DFT results

Calculations on 90° Shockley partials in GaP (gallium phosphide) (F-43m) (Burgers vector 1/6⟨112⟩, line along ⟨110⟩, glide plane (111), core structure: glide set, with the single-period reconstruction, dipole array with cores 19 Å apart) with r2SCAN meta-GGA (remark: not checked against measurements; the cell has little or no gap, so it may not be converged) yield a shortest Ga-P bond length at the P core of 2.30 Å, a maximum Ga–P bond length at the P core of 2.51 Å and a P–P bond distance in the P core of 2.26 Å.